- cubic Y2O3, yttrium-site vacancy, charge +1, spin 1, on the Y site with 6 O at a mean 2.28 Å, about C1 symmetry, nucleus: Y with 6 O at 2.23 to 2.32 Å, 2.28 Å from the atom with the most spin: DD-PBE0 on HSE06 geometries (remark: the state is in doubt; the isotropic part lacks core polarization) ⁸⁹Y isotropic hyperfine coupling constant 2.56 MHz, anisotropic ⁸⁹Y hyperfine parameter b (A∥ = a + 2b) -0.44 MHz
- low quartz (SiO2), yttrium at the silicon position, charge 0, spin 1/2, about C1 symmetry, nucleus: Y with 6 O at 2.02 to 2.88 Å, part of the defect, 2.59 Å from the atom with the most spin: HSE06 hybrid DFT (remark: the isotropic part lacks core polarization) ⁸⁹Y isotropic hyperfine coupling constant 3.20 MHz, anisotropic ⁸⁹Y hyperfine parameter b (A∥ = a + 2b) -0.03 MHz